the reaction cyclo[CH2CH2CH2CHCH2CH2CHCH]* → cod* + H* on Rh(100), cod: 1,5-cyclooctadiene | harmonic transition-state theory on r²SCAN+rVV10//rev-vdW-DF2 (remark: the same calculation in rev-vdW-DF2 missed its lab check on barriers) | log10 of the forward rate constant in s⁻¹ (200 °C) 9.2 | log10 of the forward rate constant in s⁻¹ (300 °C) 10.0 | log10 of the forward rate constant in s⁻¹ (400 °C) 10.5 | log10 of the backward rate constant in s⁻¹ (300 °C, per site at unit coverages) 5.8